AuNi₂InSn₄ [P3̄m1], -0.5% (112̄0) biaxial strain | optB88-vdW | average DOS within approximately ±0.2 eV of the Fermi level 0.420 states/eV per atom
Au₃Ge [P6₃/mmc] | DFT (r2SCAN) | average DOS within approximately ±0.2 eV of the Fermi level 0.284 states/eV per atom
silver difluoride [Cmce], +1.5% (010) biaxial strain | r2SCAN+D3(BJ) | average DOS within approximately ±0.2 eV of the Fermi level 0.519 states/eV per atom | E(ε) − E(0) 2.617 meV/atom | mean in-plane normal stress in the tension-positive convention 2.159 GPa
NbSnPtTe₆ [R3], -1% (0001) biaxial strain | r2SCAN+rVV10 | average DOS within approximately ±0.2 eV of the Fermi level 0.480 states/eV per atom | E(ε) − E(0) 1.606 meV/atom | mean in-plane normal stress in the tension-positive convention -0.780 GPa
Ni₂Co₄Al₃ [P3̄m1], in the Ti₂Co₄Al₃ lattice | r2SCAN+rVV10 | average DOS within approximately ±0.2 eV of the Fermi level 0.614 states/eV per atom | spin polarization around the Fermi energy -46.43 % | largest on-site spin moment 1.606 μB
UCu₂ [Cmcm] | DFT (PBEsol) | average DOS within approximately ±0.2 eV of the Fermi level 1.694 states/eV per atom | spin polarization around the Fermi energy 45.20 %
TaCu [Cmme], on the lattice of TaAu | r2SCAN+rVV10 | average DOS within approximately ±0.2 eV of the Fermi level 0.807 states/eV per atom | Fermi-surface average of v_F 4.284 10⁵ m/s
Ti2NbVSi4 [Pmmm], -4.5% biaxial strain in the (010) plane, other dimensions held | hybrid DFT (HSE06) | average DOS within approximately ±0.2 eV of the Fermi level 0.286 states/eV per atom